Computed values

Within r2SCAN0, lead substituting for silicon (PbSi) in chalcopyrite ZnSiP2 (doped with 10% lead) is found to have a theoretical max. energy gap near EF of 2.855 eV and a theoretical occupied-unoccupied gap of 2.855 eV. In experiments on undoped ZnSiP2 (I-42d), the band gap is 2.2 eV (approximate value). Within r2SCAN meta-GGA, the (110) surface of Ti5Te4 (space group I4/m) (7.1 Å film) is found to have a specific surface energy of 0.39 J/m^2. A (10-10) film of Na3Ba3AsSb2 (about 7 Å thick (on the ordered crystal's own axes), with Ca for the outermost Ba) was studied in PBEsol+D3, where its IP equals 3.09 eV. Ti2MnIr2CoAl2 (space group P-4m2) was studied in r2SCAN meta-GGA (remark: doubtful), where its average DOS within approximately ±0.4 eV of the Fermi level equals 0.355 states/eV per atom and its largest atomic spin magnetic moment equals 1.502 μ_B. Rb5RhSeO2 (space group P4/mmm) was studied in HSE06 hybrid DFT, where its theoretical max. energy gap near EF equals 2.660 eV, its theoretical occupied-unoccupied gap equals 2.660 eV and its largest atomic spin magnetic moment equals 1.469 μ_B. Nickel substituting for cobalt (NiCo) in Ru2CoCu2Al5 (space group P4mm) (substitution level 1/4) was studied in r2SCAN meta-GGA, where its spin polarization ratio near the Fermi energy equals 0.22 % and its largest atomic spin magnetic moment equals 0.866 μ_B. Within r2SCAN meta-GGA, Al substituting for In (site 1 of 3) in ScIn3GaN5 (space group Imm2) (1 in 15) is found to have a substitution energy of -2.83 eV. The (100) surface of MgTiZn (space group P4/nmm) (7.9 Å film) was studied in MS-B86bl, where its WF equals 3.37 eV. VRh2 (space group Pnma) was studied in r2SCAN+SOC, where its average DOS within approximately ±0.4 eV of the Fermi level equals 0.867 states/eV per atom. The neutral selenium vacancy (VSe) (site 4 of 4) in NbMo3Se8 (space group P-6m2) (pure-element reservoirs, 36-atom supercell) was studied in MACE-MPA-0 (machine-learned potential) (remark: doubtful: it includes the strain energy of another functional's geometry), where its defect formation enthalpy ΔHf equals 2.42 eV. Within HSE06 hybrid DFT, neutral zinc on the cadmium site (ZnCd) (site 1 of 2) in ordered Mg0.375Cd0.25Zn0.375O (space group P3m1) (64-atom supercell) is found to have an average displacement of first-nearest-neighbor atoms away from the defect site of -0.166 Å and a largest displacement magnitude among host-lattice atoms of 0.207 Å. BaY2S3 (space group P-3m1) was studied in DFT (PBEsol), where its average DOS within approximately ±0.2 eV of the Fermi level equals 0.369 states/eV per atom, its shear modulus (VRH average) equals 44.78 GPa, its Hill-averaged Young's modulus equals 113.2 GPa, its elastic constant C11 equals 132.4 GPa, its elastic constant C12 equals 39.37 GPa and its elastic constant C13 equals 62.42 GPa.